DFT results

When the (100) surface of Mg2CdS3 (Fdd2) is calculated with r2SCAN, the surface energy γ is 0.60 J m-2. When Na2LaAcO2N2H2 (C2/m) is calculated with r2SCAN, the magnetization M is 0.00 μB per atom. We ran r²SCAN+rVV10 on the (100) surface of SeO2 (P42/mbc) and found that its surface energy γ is 0.45 J m-2. When the (112) SrAl2ThO6 surface (P4/mmm) is calculated with r2SCAN, the surface energy γ is 1.69 J m-2. We ran HSE06 on LiZnAlS3 (Cmc21) and found that its theoretical minimum vertical gap between the valence and conduction bands is 3.99 eV. We ran r2SCAN on Hf3Pd2CuInSn2 (P3m1) and found that its formation energy from the elements is -0.58 eV atom⁻¹. When the (110) surface of NiPtBe2 (Fm-3m) is calculated with RPBE, the DFT-RPBE adsorption energy E_ads of C is 2.34 eV, the DFT-RPBE adsorption energy E_ads of O is -1.10 eV and the RPBE adsorption energy difference E_ads(C) − E_ads(O) is 3.44 eV. We ran r2SCAN on CuCd3InS5 (C2) and found that its cell volume per atom is 23.7 Å3/atom. When Ir2Sn3 (P63/mmc) is calculated with r2SCAN, the theoretical band gap is 0.00 eV. When YNi4Sb2 (I4/mcm) is calculated with r2SCAN, the cell volume per atom is 15.9 Å3/atom. We ran r2SCAN on NH4Cu2Mg2Cl7 (Pc) and found that its magnetization M is 0.00 μB per atom. When Y6ThSe8 (Cmmm) is calculated with r2SCAN, the formation energy from the elements is -2.04 eV atom⁻¹.